Calculated properties

At the HSE06 on r2SCAN geometries level, Ti-doped Si (Fd-3m, 3.9×10²⁰ cm⁻³, 0.781 at.% substitutional Ti) (without spin-orbit coupling, periodic arrangement of neutral dopant atoms, undoped bulk r2SCAN cell dimensions) (remark: not checked against measurements) shows an average energy of the resonant Ti d level in the conduction band (VBM = 0) of 1.81 eV, a minimum energy E_min of the Ti d-derived band in the CB (vs. VBM) of 1.20 eV, an energy above the valence band edge of the top of the Ti d level in the conduction band of 2.25 eV, a Ti d-level occupancy (level in the CB) of 0.0 % and a fraction of the conduction-band Ti d level localized on Ti of 47 %.